Computed values

When MgAl2HfO6 [R3, no. 146] is calculated with r2SCAN+D3(BJ)-ATM, the CBM effective mass is 0.84 m₀. We ran r²SCAN on Ga3AlAs3Sb [R3m, no. 160] and found that its CBM effective mass is 0.05 m₀. We ran r²SCAN on RbNa2TaSe4 [I-42m, no. 121] and found that its CBM effective mass is 1.04 m₀. When zinc zirconate [R3c, no. 161] is calculated with GGA-PBEsol, the CBM effective mass is 0.48 m₀. We ran r²SCAN on Ca2ZnTe3 [P-3m1, no. 164] and found that its CBM effective mass is 0.37 m₀. When Ba3CaSe4 [Cmmm, no. 65] is calculated with GGA-PBEsol (remark: doubtful), the CBM effective mass is 0.40 m₀. We ran r²SCAN on KAgGa2S4 [I-42m, no. 121] and found that its CBM effective mass is 0.22 m₀. We ran mBEEF on KIrS2 [P-3m1, no. 164] and found that its CBM effective mass is 0.48 m₀. When In2AlAs2Sb [I-4m2, no. 119] is calculated with mBEEF, the CBM effective mass is 0.04 m₀. When Li2CaMgBr6 [R3, no. 146] is calculated with EV93 (remark: doubtful), the CBM effective mass is 1.27 m₀. When KNa4CuO2Se [P4/mmm, no. 123] is calculated with N12, the CBM effective mass is 0.57 m₀. We ran r²SCAN on K2Pd3Te4 [Fmmm, no. 69] and found that its CBM effective mass is 0.43 m₀. When K2Pb2Se3 [C2/m, no. 12] is calculated with r²SCAN, the CBM effective mass is 0.68 m₀. We ran GGA-PBEsol on RbIn2ClBr2 [I4/mmm, no. 139] and found that its CBM effective mass is 0.39 m₀. We ran GGA-PBEsol on MgBeZn2Te4 [P3m1, no. 156] and found that its CBM effective mass is 0.13 m₀. When Cs2HfCl4Br2 [C2/m] is calculated with GGA-PBEsol (remark: doubtful), the CBM effective mass is 1.87 m₀.